Simulation summary

PBE run on K2LiAlF6 (P63mc) finished: density = 2.84 g cm⁻³, E_compound − E_competing phases = 6 meV atom⁻¹, energy of cohesion = 4.57 eV/atom [experimental value: K2LiAlF6 (high-temperature form, P3m1): density = 2.998 g/cm³ (single crystal, X-ray density, X-ray diffraction)]
r2SCAN+rVV10 run on Ag2 Br5 Pt1 (P-1, No. 2) finished: density = 6.43 g cm⁻³, E_compound − E_competing phases = 34 meV atom⁻¹, energy of cohesion = 2.85 eV/atom
r2SCAN+rVV10 run on Br6 Tl3 Y1 (P21/c, No. 14) finished: density = 5.69 g cm⁻³, E_compound − E_competing phases = 26 meV atom⁻¹, energy of cohesion = 3.46 eV/atom
r2SCAN+rVV10 run on lithium aluminum chloride (P21/c, No. 14) finished: density = 2.09 g cm⁻³, E_compound − E_competing phases = -11 meV atom⁻¹, energy of cohesion = 3.73 eV/atom
r2SCAN run on Co3Ga (Pm-3m) finished: density = 8.83 g cm⁻³, E_compound − E_competing phases = 104 meV atom⁻¹, energy of cohesion = 4.25 eV/atom, DOS at the Fermi level = 1.12 per eV per atom
r2SCAN run on Ag3 F4 Na1 (Pm-3m, No. 221) finished: density = 6.04 g cm⁻³, E_compound − E_competing phases = 37 meV atom⁻¹, energy of cohesion = 3.22 eV/atom
r2SCAN run on Ca1 Co3 Si2 (Imma, No. 74) finished: density = 5.57 g cm⁻³, E_compound − E_competing phases = 52 meV atom⁻¹, energy of cohesion = 4.67 eV/atom, DOS at the Fermi level = 0.42 per eV per atom
r2SCAN+rVV10 run on As2 Cs2 Mn4 Sn1 (I4/mmm, No. 139) finished: density = 5.35 g cm⁻³, E_compound − E_competing phases = 59 meV atom⁻¹, energy of cohesion = 3.20 eV/atom